crystal; case; functional; remark; excess stress per surface in the direction of the 7.11 Å cell edge (positive values tensile) [N/m]; magnitude of the shear component of the excess stress per face along the 7.11 Å axis [N/m]
unsupported 5-cation-layer (111) slab cleaved from ferroelectric o-HfO2 (Pca21); polar axis c, with 1 × (O²⁻ added on the positive face and O²⁻ taken off on the negative face) per 45 Å² cell; r2SCAN+rVV10; "not checked against measurements; includes the effect of the field from its faces' net charge"; 5.80; 0.35